DFT results

MnFe3Co2Pd2 (Amm2), at 15 GPa by PBEsol (remark: doubtful) -> DOS within ~0.2 eV of E_F 0.990 states/eV per atom, near-E_F spin polarization -15.44 %, maximum site-projected spin moment 2.424 μ_B
LaZnSb (P63/mmc) by LDA (remark: doubtful: it includes the strain energy of another functional's geometry) -> formation energy from the elements -0.72 eV atom⁻¹
Fe13CoIr2 (P4/mmm) by HSE06 -> cell volume per atom 12.7 Å³/atom
Na3BrI2 (Imm2) by MS-PBEl -> electron effective mass m* 0.41 m_e